First-principles data

Q: What does r²SCAN+rVV10 give for KSbCl4 (space group Ama2)?
A: The ρ_calc is 2.97 g/cc, the energy relative to competing phases is 14 meV/atom and the E_coh per atom is 3.00 eV atom⁻¹.